PET-OMat-S (machine-learned potential) gives NaMgAs (space group F-43m) an E$_f$ of -0.55 eV per atom.
OFR2 predicts that Ca2PdRh (space group Fm-3m) has an E$_f$ of -0.39 eV per atom.
optPBE-vdW gives rhombohedral CuAu (space group #166) an E$_f$ of 0.01 eV per atom. In experiments on CuAu (phase not stated), the formation enthalpy is -0.0967 eV/atom (298.15 K).
HSE06 gives tetragonal Al$_3$Co$_2$Ti (space group #123) an E$_f$ of -0.43 eV per atom.
r²SCAN+SOC gives tetragonal Al$_3$Ru$_4$Ti (space group #139) an E$_f$ of -0.79 eV per atom.
HSE06 gives tetragonal Ba$_2$Sb (space group #139) an E$_f$ of -1.02 eV per atom.
WC gives trigonal LiRbTeF$_6$ (space group #149) an E$_f$ of -2.47 eV per atom.
r2SCAN gives trigonal Zn$_2$Pd$_4$Mg$_3$ (space group #164) an E$_f$ of -0.59 eV per atom.